{"formula": "Ir3Zn2", "sg": "R-3m", "case": "Ga at the Zn position, 1-in-14 replacement", "xc": "r2SCAN meta-GGA", "length of lattice vector a [angstrom]": 2.750, "c [angstrom]": 31.89, "average distance from the dopant site to its 12 nearest neighbors [angstrom]": 2.699, "ΔV/V (per-atom volumes) [%]": 0.126}
{"formula": "Ca5MgGa2", "sg": "Fmmm", "case": "Cd at the Ca position (14-fold site), 1-in-20 replacement", "xc": "TM", "electronic density of states near the Fermi level (within about 0.4 eV) [states/eV per atom]": 0.830}
{"formula": "In2HfSe3", "sg": "P21/m", "case": "freestanding sheet, 2-layer slab", "xc": "rVV10", "cleavage energy [J m⁻²]": 0.5}
{"formula": "YB6", "sg": "Pm-3m", "case": "Mg substituting for Y, 1 in 8", "xc": "r2SCAN meta-GGA", "electronic density of states near the Fermi level (within about 0.4 eV) [states/eV per atom]": 0.116}
{"formula": "(11-20) Pb2SnS2Te surface", "sg": "P-3m1", "case": "4.3 Å thick film", "xc": "SG4", "calculated band gap [eV]": 1.4}
{"formula": "Fe2Te", "sg": "P-3m1", "case": "In at the Fe position (10-fold site), 1-in-16 replacement", "xc": "HSE06+D3(BJ)", "electronic density of states near the Fermi level (within about 0.4 eV) [states/eV per atom]": 0.175, "degree of spin polarisation around EF [%]": -45.62, "total magnetization of the cell [μ_B]": 45.07, "highest spin moment of any atom [μ_B]": 3.110}
{"formula": "SrGeF6", "sg": "R-3", "case": "neutral Sr vacancy, 32-atom cell", "xc": "DD-PBE0", "calculated width of the largest electronic gap close to EF [eV]": 9.035, "calculated E_gap (HOMO-LUMO) [eV]": 1.080, "total magnetization of the cell [μ_B]": 2, "highest spin moment of any atom [μ_B]": 0.277}
{"formula": "Co4Pt3Pd2Ni", "sg": "P4/mmm", "case": "(110) surface, 7.5 Å film", "xc": "HSE06 hybrid DFT", "work function [eV]": 4.6}
{"formula": "(11-20) Sc4GaAlN2 surface", "sg": "P-6m2", "case": "4.8 Å thick film", "xc": "r2SCAN+SOC", "work function [eV]": 3.2}
{"formula": "(11-20) Hg2ZnSTe2 surface", "sg": "P3m1", "case": "6.5 Å thick film", "xc": "HSEsol", "calculated band gap [eV]": 1.7}
{"formula": "CrP (chromium phosphide)", "sg": "I41md", "case": "(100) surface plane, 7.5 Å thick film", "xc": "DFT-LDA", "electronic density of states near the Fermi level (within about 0.2 eV) [states/eV per atom]": 0.835, "degree of spin polarisation around EF [%]": 14.68, "highest spin moment of any atom [μ_B]": 2.867}
{"formula": "V3InC2", "sg": "P63/mmc", "xc": "optPBE-vdW", "electronic density of states near the Fermi level (within about 0.4 eV) [states/eV per atom]": 0.663}
{"formula": "Cs2SrCdAs2", "sg": "P-4m2", "case": "Ge substituting for As, 1 in 16", "xc": "DFT (PBEsol)", "substitution energy [eV]": 1.7}
{"formula": "Pd8In", "sg": "I4/mmm", "xc": "LAK", "remark": "doubtful: it includes the strain energy of another functional's geometry", "E_form [eV/atom]": -0.2}
{"formula": "TiPt5", "sg": "Cmmm", "xc": "r2SCAN meta-GGA", "electronic density of states near the Fermi level (within about 0.2 eV) [states/eV per atom]": 0.780}
{"formula": "La5Nb2O12", "sg": "C2/m", "xc": "MACE-MPA-0 (machine-learned potential)", "E_form [eV/atom]": -3.4}
{"formula": "Co2ZrSi2", "sg": "I4/mmm", "case": "Zn substituting for Co, 1 in 10", "xc": "r2SCAN meta-GGA", "length of lattice vector a [angstrom]": 3.732, "c [angstrom]": 9.674, "average distance from the dopant site to its 4 nearest neighbors [angstrom]": 2.340, "ΔV/V (per-atom volumes) [%]": 1.449}
{"formula": "MgZn3Sn2O8", "sg": "Imm2", "case": "Ga at the Zn position (6-fold site), 1-in-6 replacement", "xc": "r2SCAN meta-GGA", "length of lattice vector a [angstrom]": 6.065, "unit-cell edge length b [angstrom]": 6.255, "c [angstrom]": 8.672, "average distance from the dopant site to its 6 nearest neighbors [angstrom]": 2.026, "ΔV/V (per-atom volumes) [%]": 1.080}
{"formula": "Hf6PtSn", "sg": "Pm-3", "case": "Ir at the Pt position, 1-in-4 replacement", "xc": "r2SCAN meta-GGA", "electronic density of states near the Fermi level (within about 0.4 eV) [states/eV per atom]": 0.918}
{"formula": "Mg2Nb2O7", "sg": "C2/m", "xc": "r2SCAN meta-GGA", "conduction-band effective mass [mₑ]": 2.01}
{"formula": "Co2PtNi2", "sg": "I4/mmm", "xc": "EAM (force field)", "C44 [GPa]": 95.99, "Poisson's ratio (Hill)": 0.358, "longitudinal sound speed in the polycrystalline material [km/s]": 4.606, "transverse elastic wave velocity in the polycrystal [km/s]": 2.165, "Debye temperature ΘD from the average sound velocity [K]": 320.3}
{"formula": "(110) Ba2Ca3Ag2 surface", "sg": "C2/m", "case": "8.4 Å thick film", "xc": "MS0", "electronic density of states near the Fermi level (within about 0.2 eV) [states/eV per atom]": 0.959}
{"formula": "Ga7AlAs8", "sg": "P3m1", "case": "Se at the As position (site 7 of 8), 4.17% Se doping", "xc": "r2SCAN meta-GGA", "calculated width of the largest electronic gap close to EF [eV]": 0.716, "calculated E_gap (HOMO-LUMO) [eV]": 0.000}
{"formula": "Cs3K2AgSb2", "sg": "R-3m", "xc": "SevenNet-l3i5 (machine-learned potential)", "E_form [eV/atom]": -0.4}
{"formula": "SiSn", "sg": "P2/m", "xc": "DFT (PBEsol)", "electronic density of states near the Fermi level (within about 0.4 eV) [states/eV per atom]": 0.160}
{"formula": "Pt2Ge", "sg": "P31m", "xc": "DFT (PBEsol)", "remark": "doubtful", "electronic density of states near the Fermi level (within about 0.4 eV) [states/eV per atom]": 0.224}
{"formula": "(110) Cs2RbScF6 surface", "sg": "Fm-3m", "case": "13.2 Å thick film", "xc": "HSE06 hybrid DFT", "electron affinity [eV]": 1.3}
{"formula": "(110) Na2LiCoH6 surface", "sg": "Fm-3m", "case": "4.9 Å thick film", "xc": "HSE06 hybrid DFT", "electron affinity [eV]": 1.7}
{"formula": "SrCuBi", "sg": "P63/mmc", "case": "Co at the Cu position, 1-in-8 replacement", "xc": "vdW-DF2", "remark": "doubtful: the moment doesn't fit the electron count, so bands are partly filled on this k-mesh", "total magnetization of the cell [μ_B]": 1.669, "highest spin moment of any atom [μ_B]": 1.526}
{"formula": "YAlSi", "sg": "I41md", "case": "(110) surface, 5.7 Å film", "xc": "r2SCAN+SOC", "work function [eV]": 3.9}
{"formula": "Rh4NiZn", "sg": "C2/m", "xc": "PET-OMat-S (machine-learned potential)", "lowest optical phonon frequency at Γ (imaginary shown as negative) [cm⁻¹]": 104.2}
{"formula": "(110) Cs2RbFeF6 surface", "sg": "Fm-3m", "case": "6.5 Å thick film", "xc": "r2SCAN meta-GGA", "surface energy [J m⁻²]": 0.3}